Simulation summary

Task: estimate the r2SCAN+rVV10 result for the band of the bend of OH bonded to Si (mixed with the Si-O stretch of OH bonded to Si; motion of the slab's own bonds; the higher in wavenumber of 2 such; 2 modes per cell) at the reacting site before the step O-SiMe3* + ZrCl4 → O-ZrCl3* + SiMe3Cl (earlier: SiMe3(NMe2) binds at O-H and loses NMe2 as HNMe2) on α-cristobalite SiO2(101) surface with 4.9 single silanol groups per nm² (1.6 nm² cell).
Answer: relative weight of the specified vibration in the band 45 %